Within r²SCAN, an O atom (bonded to 1 Ga and 2 Zn at 1.80 to 1.99 Å) in amorphous In-Ga-Zn oxide (In:Ga:Zn = 1:4:1) (defect-free, quenched sample 2) (remark: such values missed their lab check; a learned potential made the glass) is found to have a nuclear quadrupole coupling constant C_Q of ¹⁷O of 3.65 MHz and an electric-field-gradient (EFG) asymmetry η of 0.19.

Within LAK on r2SCAN geometries, an O atom (bonded to 2 Ga and 1 Zn; 2.77 Å from the defect) at an O vacancy holding one H (charge +1; as H on metal; the missing O was bonded to 2 Ga and 2 Zn; nearest metals Ga at 1.9 Å, Zn at 2.0 Å, Zn at 2.3 Å, Ga at 2.4 Å and Ga at 3.2 Å) in amorphous gallium zinc oxide with an atomic Ga:Zn ratio of 5:1 (remark: such values missed their lab check; a learned potential made the glass) is found to have a nuclear quadrupole coupling constant C_Q of ¹⁷O of 5.50 MHz.

Within B2GP-PLYP-D3(BJ)//ωB97X-D3(BJ), the gas-phase dissociative electron attachment e⁻ + BH2(NEtMe) → BH2 + NEtMe⁻ (remark: not checked against measurements) is found to have a thermochemical threshold at 0 K of 4.98 eV.

Within CCSD(T)//PBE0-D3(BJ), the gas-phase reaction MoCp2H2 → MoCpH2 + Cp (remark: not checked against measurements; a ground state's spin is unsure) is found to have a bond dissociation enthalpy (BDE) at 298 K of 523.9 kJ mol⁻¹.